First-principles data

1. Sn7Ge3PbSi [P3m1]: LDA average volume per atom 30.5 Å³/atom
2. B3 aluminium phosphide: r²SCAN+D3(BJ) average volume per atom 20.3 Å³/atom
3. IrNi2ZnB [P4/mmm, No. 123]: PBEsol average volume per atom 11.5 Å³/atom
4. CuAuI2 [P-4m2, No. 115]: PET-OMAD-S+D3(BJ) (machine-learned potential) average volume per atom 28.2 Å³/atom